GGA-PBEsol predicts that MoCu₈ in I4/mmm, tetragonal has a formation energy of 0.17 eV per atom.